Within PBEsol+D3, HMgOF in Pmn2₁ (remark: doubtful) is found to have a hole eff. mass (directional harmonic avg.) of 1.610 m₀.
BeZnTe2 in Pmc21 was studied in DFT-r2SCAN, where its hole eff. mass (directional harmonic avg.) equals 0.355 m₀.
Within DFT-r2SCAN, CsHF2 in C2/m (remark: doubtful) is found to have a hole eff. mass (directional harmonic avg.) of 3.769 m₀.
Ag₂ZnSiS₄ in Pmn2₁ was studied in DFT-PBEsol, where its hole eff. mass (directional harmonic avg.) equals 1.082 m₀, its Voigt–Reuss–Hill shear modulus equals 22.33 GPa, its Young's modulus (Voigt–Reuss–Hill average) equals 60.65 GPa, its Voigt-Reuss-Hill Poisson ratio ν_VRH equals 0.358 and its polycrystalline longitudinal elastic wave velocity v_l equals 4.731 km/s.